Simulation summary

Formula; Space group; Case; Method; Near-Fermi-level density of states (DOS, window half-width ≈ 0.4 eV) [states/eV per atom]
ZnAl2P2I2; R3m; at 3 GPa; DFT-LDA; 0.311